| Crystal | Space group | System | Theory | Remark | Result |
|---|---|---|---|---|---|
| gaseous B(SiH3)2⁻ | - | triplet, anion of: bis(silyl)boron | r²SCAN-D4//ωB97X-D3(BJ) | the singlet is spin-contaminated, so the true gap is probably about twice this | singlet–triplet splitting ΔEST (singlet minus triplet, no ZPE) 0.17 eV |
| α-AlF3(01-12) with one extra AlF3 formula unit | - | reaction Al* + 3 F* + 2 HCl(g) → AlFCl2(g) + 2 HF(g) at the added Al atom (originally bonded to 5 F), A = 1.92 nm² per surface cell | HSE06-D3(BJ)//r²SCAN+rVV10 | r2SCAN+rVV10 missed its lab check on which materials etch | overall ΔE per removed atom 3.50 eV |
| the gas-phase reaction Mn(dmamp)2 → Mn(dmamp) + dmamp | - | dmamp: 1-dimethylamino-2-methyl-2-propoxo | ωB97M(2)//PBE0-D3(BJ) | not checked against measurements; the functionals disagree widely | ΔH_diss(298 K) of the bond 432.0 kJ/mol |
| GaEt3 adsorbed on bare Ir(111) | - | coverage 0.98 per nm², reacted: split into GaC2H5 (on Ir) and 2 × C2H5 (on Ir), 2 Ga-C bonds opened | vdW-DF2 | - | shortest bond from adsorbate Ga to surface Ir 2.54 Å |
| HfI4 adsorbed on hydroxylated anatase TiO2(001), with 4.7 terminal OH per nm² | - | coverage 0.78 per nm², intact | rev-vdW-DF2//r²SCAN+rVV10 | not checked against measurements; the real surface's reconstruction is left out | adsorption energy (negative if bound) -1.04 eV |
| amorphous 1:3:6 indium-gallium-zinc oxide | - | O atom (bonded to 3 Zn; 3.23 Å from the defect) at an O vacancy (charge 0; the missing O was bonded to 2 Ga and 2 Zn; nearest metals Ga at 1.4 Å, Ga at 1.6 Å, Zn at 2.1 Å, Zn at 2.5 Å and Zn at 3.3 Å) | HSE06 on r²SCAN geometries | such values missed their lab check; a learned potential made the glass | ¹⁷O QCC (C_Q) 4.50 MHz |
| gas-phase reaction TeH(NiPr2) → TeH(NHiPr) + propene | - | - | ωB97M(2)//PBE0-D3(BJ) | not checked against measurements | ΔH‡_298K for a single step 268.9 kJ/mol |
| hydroxylated rutile SnO2(110) with 4.7 terminal and 4.7 bridging OH groups per nm² | - | reaction O-H* + O-GaMe2* → (O)2GaMe* + CH4 (later ligand exchange; following O-H* + GaMe3 → O-GaMe2* + CH4; the grafted Ga is bonded to one O and one OH of the surface), lateral cell area of 1.29 nm² | ωB97M-V//r²SCAN+rVV10 | not checked against measurements; sensitive to the slab's thickness | ΔE_rxn (separated products, best site found) 0.38 eV |
| gaseous Pt(CH2CHCH2)2 | - | - | ωB97X-D3(BJ) | - | magnitude of the dipole moment 0.32 D |
| CaF2 | Fm-3m, No. 225 | CaF2-type, under uniaxial tensile stress along [111] | DFT (r2SCAN) | past the first instability in r2SCAN | shortest interatomic distance d(Ca–F) at the highest stress for pairs that were neighbours before straining 2.32 Å; longest Ca-F distance at maximum stress among pairs that are neighbours in the undeformed lattice 2.70 Å; smallest fluorine–fluorine separation at maximum stress between atoms that were neighbours at zero strain 2.79 Å; d_max(F–F) at peak stress over the neighbour pairs of the undeformed lattice 2.80 Å |
| amorphous 1:4:1 indium-gallium-zinc oxide | - | O atom (bonded to 1 In and 2 Ga at 1.85 to 2.22 Å), pristine, quenched model 1 | r²SCAN with semicore states | such values missed their lab check; a learned potential made the glass | ¹⁷O QCC (C_Q) 4.84 MHz |
| pristine Ru(0001) | - | Si atom (in Cl2Si; bonded to 2 Cl, and to 3 Ru of the surface) of reacted SiH2Cl2 (split into Cl2Si (on Ru) and 2 × H (on Ru)), coverage = 0.99/nm2 | PBEsol ΔSCF on r²SCAN+rVV10 geometries | not checked against measurements; other products may be lower | vacuum-referenced Si 2p3/2 binding-energy shift (work function of the adsorbate-free surface added) vs. gas-phase SiH2Cl2 (Si bonded to 2 H and 2 Cl) -3.29 eV |
| gas-phase dissociative ionization e⁻ + BCl2(NMe3) → BCl2 + NMe3⁺ + 2 e⁻ | - | - | r²SCAN-D4//ωB97X-D3(BJ) | not checked against measurements | thermochemical onset at 0 K 8.88 eV |
| hexagonal La2O3 | P-3m1, No. 164 | V_O center, charge -1, spin 1/2, on the O site with 6 La at a mean 2.73 Å, about C3v symmetry, nucleus: La with 6 O at 2.37 to 2.85 Å, 3.72 Å from the atom with the most spin, mean of 3 alike | PBEsol on HSE06 geometries | this charge is never the stable one; the defect's images may have set the spin's place | ∫(ρ↑ − ρ↓) dV over the atom's Voronoi cell 0.076 electrons |
| isolated neutral Te–La diatomic system | - | lowest-energy electronic solution found, vs. two non-interacting atoms | scalar-relativistic LDA | not checked against measurements | V(r = 0.8 Å) 773.5 eV; V(r = 0.9 Å) 494.3 eV; V(r = 1 Å) 321.4 eV; V(r = 1.1 Å) 216.0 eV; V(r = 1.2 Å) 148.8 eV; V(r = 1.3 Å) 103.6 eV |
| amorphous SiO2 with 4.1 OH/nm² | - | inhibitor layer of trimethoxy(propyl)silane (bound by Si(nPr)(OMe)3 + H* → SiC5H13O2* + CH4O), slab cell with a surface area of 1.45 nm² | ωB97M-V//r²SCAN+rVV10 | r2SCAN+rVV10 missed its lab check on layers' densities and losses; one patch of a glass that a learned potential made; the slab has a lower form; this layer may not form | reaction energy per added molecule from 0 to 0.7 per nm² -1.00 eV; reaction energy per added molecule from 0.7 to 1.4 per nm² -0.89 eV; reaction energy per added molecule from 1.4 to 2.1 per nm² -0.60 eV; reaction energy per added molecule from 2.1 to 2.8 per nm² -0.67 eV; reaction energy per added molecule from 2.8 to 3.4 per nm² 0.85 eV |
| oxygen vacancy, low-density amorphous InGaZnO4, 5.24 g/cc | - | N = 168 atoms, sample 3 | HSE06 + transition-state theory with r²SCAN prefactors | a learned potential made the glass; not checked against measurements; corrected for the glass's own relaxation | trap-limited defect diffusivity at 100 °C as log10(D in cm²/s), EF at the CBM, trapping in charge state 0 -24.1; trap-limited defect diffusivity at 200 °C as log10(D in cm²/s), EF at the CBM, trapping in charge state 0 -18.8; trap-limited defect diffusivity at 300 °C as log10(D in cm²/s), EF at the CBM, trapping in charge state 0 -15.3; trap-limited defect diffusivity at 400 °C as log10(D in cm²/s), EF at the CBM, trapping in charge state 0 -13.0 |
| isolated neutral Mn–Ba diatomic system | - | lowest electronic state found, head-on collision, vs. center-of-mass energy | scalar-relativistic MP2 | not checked against measurements; less sure, as one determinant describes the pair poorly | distance of closest approach at 3 eV 2.257 Å |
| bare Cu(111) surface | - | reaction [C6H5N]H* + SiH3(NiPr2) → [C6H5N]SiH3* + HNiPr2 (SiH3(NiPr2) = (diisopropylamino)silane) at a full inhibitor layer of aniline (bound by aniline → C6H6N* + ½ H2; 5.4 per nm²), slab cell with a surface area of 1.48 nm² | rev-vdW-DF2//r²SCAN+rVV10 | not checked against measurements; from a constrained structure, not a true saddle | ΔE‡ relative to the separated reactants 6.04 eV; Ea from the adsorbed state 6.45 eV |
| beta-Si3N4 | - | Ge_Si-Si_N pair, charge +3, Cs symmetry, local vibrational mode: the 2nd highest of 4, mostly of atoms other than the defect's Si, in a phonon gap | RPBE at r²SCAN's lattice | its lab check passed, but had no case like this | harmonic wavenumber ν̃ 802 cm^-1 |
| m-HfO2 (-111) slab in vacuum (P21/c, 6 cation layers) | - | bare, defects per 44 Å²: 2 Sm on Hf and 1 V_O, dopant position: cation layer 2 (surface = 1) | one-shot HSE06 on r²SCAN+rVV10 orbitals and geometries | not checked against measurements | solution energy (taking up bixbyite Sm2O3 and giving off monoclinic HfO2) 0.494 eV per Sm |
| dimerized Ge(100)-(2×1) slab with one Ge–OH and one Ge–H bond per dimer (all Ge–OH on the same side of the row) | - | band of the antisymmetric C-H stretch of CH3 bonded to N (the higher in wavenumber of 2 such; 3 modes per cell) at the reacting site after the step O-H* + Hf(NMe2)4 → O-Hf(NMe2)3* + HNMe2, A_cell = 1.3 nm² | rev-vdW-DF2 | not checked against measurements; the product may have lower forms | out-of-plane IR intensity per cell 2.8 km/mol |
| amorphous gallium zinc oxide with an atomic Ga:Zn ratio of 1:2 | - | Ga atom (neighbours O at 1.81, 1.86, 1.88 and 1.91 Å; nearest metal Zn at 2.84 Å; 4.48 Å from the defect) at an O vacancy (charge +1; the missing O was bonded to 2 Ga and 1 Zn; nearest metals Ga at 1.7 Å, Zn at 1.9 Å, Zn at 2.5 Å, Ga at 3.2 Å and Zn at 3.6 Å) | LAK on r²SCAN geometries | not checked against measurements; a learned potential made the glass; the isotropic part lacks core polarization; this form is never the stable one in HSE06 | A_iso(⁶⁹Ga) 36.7 MHz; gallium-69 principal hyperfine value of least magnitude 34.9 MHz; ⁶⁹Ga hyperfine principal value (intermediate in magnitude) 35.3 MHz; largest-magnitude ⁶⁹Ga A-tensor principal component 40.0 MHz |
| interfacial Si dangling bond (O₂Si back-bonds) at the Si(001)/SiO2 interface, structural model 2 | - | a-SiO2 side of interface 1, d = 0.9 Å | DFT (r2SCAN) | one site in one model; one charge is only metastable; the defect moves or rebonds away from this site; a nearby site is lower; a lower state of another sort isn't counted; the same calculation in HSE06 missed its lab check | (+1/0) charge transition level above the Si VBM 1.53 eV; (+1/-1) charge transition level above the Si VBM 1.29 eV |
| surface reaction CH2OH_ads → CH2_ads + OH_ads on Mo5Si3(110), Si termination | - | - | rev-vdW-DF2 | not checked against measurements | surface reaction energy ΔE, each adsorbate in its own cell -1.26 eV |
| IrO2 | P42/mnm, No. 136 | Ru_Ir center, chemical potentials bounded by the elemental phases or spontaneous vacancy formation, competing compounds not considered | DFT (r2SCAN) | not checked against measurements | defect formation energy of dissolved Ru, Ir-rich chemical potentials, bulk Ru reference -0.83 eV; defect formation energy of dissolved Ru, O-rich chemical potentials, bulk Ru reference -3.68 eV |
| Hf0.5Zr0.5O2:Y,Ga (P21/c monoclinic), Y on 3.12% and Ga on 3.12% of cation sites, compensating vacancies on 1.56% of O sites | - | σ = 0, single SQS configuration, Hf15Zr15YGaO63 | DFT (r2SCAN) | not checked against measurements | relative energy with respect to the ferroelectric Pca2_1 phase -48.5 meV per formula unit |
| decomposition of Pt(CH2CHCH)* to Pt* + CH2CHCH* over silicon-terminated PtSi(011) (indexed with b < a < c) | - | - | optB88-vdW//rev-vdW-DF2 | the same calculation in rev-vdW-DF2 missed its lab check | reaction barrier measured from the adsorbed reactant 0.17 eV |
| wurtzite GaN | - | Fe_i center, charge +3, spin 5/2, about C3v symmetry, nucleus: Fe with 3 N at 1.94 Å and 6 Ga at 2.43 to 2.54 Å, part of the defect and with the most spin | DD-PBE0 on HSE06 geometries | transition-metal guests' couplings missed their lab check; the orbital term is left out, and may be large | isotropic ⁵⁷Fe hyperfine coupling constant A_iso -13.1 MHz; axial component T of the ⁵⁷Fe hyperfine tensor (A∥ = a_iso + 2T) -0.49 MHz |
| hydrogen interstitial defect in a-In-Zn-O, In/Zn = 1/1 | - | mean across samples | DD-PBE0 + transition-state theory with r²SCAN prefactors | a learned potential made the glass; the activation energy is too high, to judge by measurements | trap-limited defect diffusivity at 100 °C as log10(D in cm²/s), EF at the CBM, trapping in charge state -1 -17.3; trap-limited defect diffusivity at 200 °C as log10(D in cm²/s), EF at the CBM, trapping in charge state -1 -14.0; trap-limited defect diffusivity at 300 °C as log10(D in cm²/s), EF at the CBM, trapping in charge state -1 -11.9; trap-limited defect diffusivity at 400 °C as log10(D in cm²/s), EF at the CBM, trapping in charge state -1 -10.4 |
| InGaZnO4 (R3m) containing 1.4×10²¹ cm⁻³ of Nb_Zn defects (11.1% of Zn sites) | - | Ga/Zn layer-ordered crystal, periodic neutral dopants, pristine r2SCAN cell, no SOC | TASK on r²SCAN geometries | not checked against measurements | mean energy of the second-lowest majority-spin Nb d level in the conduction band (above the valence band edge) 5.86 eV; bottom of the second-lowest majority-spin Nb d level in the conduction band (above the valence band edge) 5.72 eV; top of the second-lowest majority-spin Nb d level in the conduction band (above the valence band edge) 5.94 eV; filling of the second-lowest majority-spin Nb d level in the conduction band 0.0 %; share on Nb of the second-lowest majority-spin Nb d level in the conduction band 59 % |
| SiGe cluster model Si(GeH3)F2-H undergoing Si-H oxidation by aqueous HO2⁻ | - | multistep oxidation in 1 M etchant with 3 extra explicit solvent waters | ωB97M-V/SMD//B3LYP-D4 | this method missed its lab check; probably too high, as this functional overestimates saddles with a long O-O bond | electronic energy of the second transition state relative to the separated reactants (H-O forms, Si-H breaks, O-O breaks and H transfer) -30.5 kJ/mol |